First-principles data

r2SCAN predicts that Co₂WSi₃ (space group P4̄m2, no. 115) has a formation energy of -0.31 eV/atom.
HSE06 predicts that Ba₄SnF₁₀ (space group I4/m, no. 87) has a formation energy of -3.68 eV/atom.
rMS-RPBEl predicts that Nb₄Sn₃ (space group I4/mmm, no. 139) (remark: doubtful: it includes the strain energy of another functional's geometry) has a formation energy of -0.19 eV/atom.
PBEsol gives Fe₂InSe₂ (space group I4/mmm, no. 139) a formation energy of -0.17 eV/atom.
MACE-MPA-0 (machine-learned potential) predicts that UFe2In (space group Fm-3m) has a formation energy of 0.14 eV/atom.
LDA gives chalcopyrite CuGaS₂ a formation energy of -0.70 eV/atom.
PBEsol gives La₂PdCuGe₂ (space group P6̄m2, no. 187) a formation energy of -0.80 eV/atom.
r2SCAN gives Ti₂CuAl (space group Pmmm, no. 47) a formation energy of -0.24 eV/atom.
PET-OMat-S (machine-learned potential) gives TiNbCo4 (space group R3m) a formation energy of -0.23 eV/atom.
r2SCAN gives Zr₂Zn₃Ga (space group Fmmm, no. 69) a formation energy of -0.47 eV/atom.
SCAN gives rock-salt ZnTe (space group Fm-3m) a formation energy of -0.15 eV/atom. Measurements on ZnTe (F-43m) find a formation enthalpy of -117.57 kJ/mol.
optB88-vdW gives Cd7S5Se2 (space group C2/m) (remark: doubtful: it includes the strain energy of another functional's geometry) a formation energy of -0.60 eV/atom.
MS-B86bl gives Al₃As₂Se (space group P3̄m1, no. 164) a formation energy of -0.35 eV/atom.
r2SCAN gives LuCu₂O₄ (space group I4₁/a, no. 88) a formation energy of -1.91 eV/atom.
WC predicts that Sr₂LuNbO₆ (space group C2/m, no. 12) (remark: doubtful: it includes the strain energy of another functional's geometry) has a formation energy of -3.32 eV/atom.
PBEsol gives Cd₂SnGeP₃As (space group Pc, no. 7) a formation energy of -0.03 eV/atom.
r2SCAN gives CrB-type VB (space group Cmcm, no. 63) (remark: doubtful: it includes the strain energy of another functional's geometry) a formation energy of -0.89 eV/atom. When it is measured, the formation enthalpy is -0.71768 eV/atom (298 K).
SCAN gives Nb₂Co₃Si Laves phase (remark: doubtful: it includes the strain energy of another functional's geometry) a formation energy of -0.39 eV/atom.
PBEsol gives LaTiAgN (space group Cmcm, no. 63) a formation energy of -0.97 eV/atom.
HSE06 predicts that MgTaIr2 (space group P4/mmm) has a formation energy of -0.65 eV/atom.
SevenNet-l3i5 (machine-learned potential) predicts that Pd2CuAl (space group Fm-3m) has a formation energy of -0.63 eV/atom.
optPBE-vdW predicts that Ga₃Al₂P₄Bi (space group R3m, no. 160) has a formation energy of -0.38 eV/atom.
PBEsol gives Ba₃Ti₂O₇ (space group Imm2, no. 44) a formation energy of -3.19 eV/atom.
LDA gives NiAgSn₈ (space group C222, no. 21) (remark: doubtful: it includes the strain energy of another functional's geometry) a formation energy of -0.07 eV/atom.
r2SCAN gives MgCdRh₈Zn₄Si₂ (space group I4/mmm, no. 139) a formation energy of -0.59 eV/atom.
PBEsol predicts that Hg₃RbNa₂BiAs (space group P3m1, no. 156) has a formation energy of -0.18 eV/atom.
PBEsol gives Ba₃GeO₅ (space group P4̄3m, no. 215) a formation energy of -2.56 eV/atom.
LDA gives τ-MnAl (space group P4/mmm, no. 123) (remark: doubtful: it includes the strain energy of another functional's geometry) a formation energy of -0.12 eV/atom. Experimentally, MnAl (phase not stated) has a formation enthalpy of -43.4 kJ/mol.
LDA gives stannite Ag₂CoSnS₄ (remark: doubtful: it includes the strain energy of another functional's geometry) a formation energy of -0.21 eV/atom.
vdW-DF gives ZnAl₄As₄S (space group R3m, no. 160) (remark: doubtful: it includes the strain energy of another functional's geometry) a formation energy of -0.68 eV/atom.
LDA predicts that Fe₃Au₅ (space group P2/m, no. 10) (remark: not the ground state; doubtful: it includes the strain energy of another functional's geometry) has a formation energy of 0.31 eV/atom.
HSE06 predicts that PoCl2 (space group P4/mmm) (started as Pmmm) has a formation energy of -0.13 eV/atom.